{"compound": "RhPt2Ag", "space_group": "P4/mmm", "method": "r2SCAN", "density of states at the Fermi level with spin-orbit coupling [per eV per atom]": 0.96}
{"compound": "Pt6Zn2B", "space_group": "#225", "method": "r2SCAN", "density of states at the Fermi level with spin-orbit coupling [per eV per atom]": 0.44, "spin-orbit-corrected cohesive energy E_coh [eV/atom]": 4.82}